DFT results

[r²SCAN+SOC] hexagonal Sc7P3 (space group P63mc), Nb-for-Sc substitution (site 1 of 3), 1-in-28 replacement: density of states within about 0.4 eV of the Fermi energy = 0.800 states/eV per atom
[GGA-PBEsol] rhombohedral Mg3Rh3In (space group R-3m), Cu-for-Rh substitution, 1-in-12 replacement: density of states within about 0.4 eV of the Fermi energy = 0.298 states/eV per atom
[r²SCAN] rhombohedral Sc8SiAs3Te4 (space group R-3m), Cl-for-Te substitution (site 1 of 2), 1-in-8 replacement: density of states within about 0.4 eV of the Fermi energy = 0.433 states/eV per atom
[HSE] Ti2AlC MAX phase (space group P63/mmc), Ir substituting for Al, 12.5% Ir: density of states within about 0.4 eV of the Fermi energy = 0.376 states/eV per atom
[SCAN] cubic TiV2 (space group Fd-3m), Ta-for-Ti substitution, 1-in-8 replacement: density of states within about 0.4 eV of the Fermi energy = 2.072 states/eV per atom
[r²SCAN] Pt5Au4 (space group I4/mmm), neutral Pt-on-Au antisite, 27-atom cell (remark: doubtful): density of states within about 0.4 eV of the Fermi energy = 0.978 states/eV per atom
[r²SCAN+SOC] tetragonal Ba2MgAg7 (space group P-4m2), Au-for-Mg substitution, 1-in-4 replacement: density of states within about 0.4 eV of the Fermi energy = 0.357 states/eV per atom
[r²SCAN+rVV10] Nb3MoS7Se (space group R3m), neutral S vacancy (site 4 of 7), 36-atom cell: density of states within about 0.4 eV of the Fermi energy = 0.493 states/eV per atom
[r²SCAN] monoclinic Ta5C2N3 (space group Cm), neutral Ta vacancy (site 1 of 5), 30-atom host supercell: density of states within about 0.4 eV of the Fermi energy = 0.407 states/eV per atom
[WC] tetragonal Pt9CuIn2 (space group P4/mmm): density of states within about 0.4 eV of the Fermi energy = 0.835 states/eV per atom
[PBEsol+SOC] Ni3In (space group Pm-3m), Ge substituting for In, 12.5% Ge: density of states within about 0.4 eV of the Fermi energy = 1.162 states/eV per atom, net magnetic moment of the simulation cell (spin only) = 4.778 Bohr magnetons, largest local magnetic moment (spin contribution) = 0.224 Bohr magnetons, magnitude of the largest atomic orbital magnetic moment = 0.018 Bohr magnetons
[TM] tetragonal Cr4Fe (space group I4/m): density of states within about 0.4 eV of the Fermi energy = 1.004 states/eV per atom, electron spin polarization in an energy window around EF = 24.99 %, largest local magnetic moment (spin contribution) = 1.751 Bohr magnetons
[HSE] Sr2AuAg3Al4 (space group C222): density of states within about 0.4 eV of the Fermi energy = 0.402 states/eV per atom
[HSE] monoclinic Ca2Y3S6 (space group C2/m), neutral Ca vacancy, 33-atom host supercell: density of states within about 0.4 eV of the Fermi energy = 0.148 states/eV per atom
[HSE] tetragonal Fe8Al (space group I4/mmm): density of states within about 0.4 eV of the Fermi energy = 0.378 states/eV per atom, electron spin polarization in an energy window around EF = -46.42 %, largest local magnetic moment (spin contribution) = 2.991 Bohr magnetons
[optB86b-vdW] tetragonal MnGaGe (space group P4/nmm), Zr-for-Mn substitution, x_Zr = 25%: density of states within about 0.4 eV of the Fermi energy = 0.568 states/eV per atom, electron spin polarization in an energy window around EF = 5.79 %, net magnetic moment of the simulation cell (spin only) = 7.591 Bohr magnetons, largest local magnetic moment (spin contribution) = 2.689 Bohr magnetons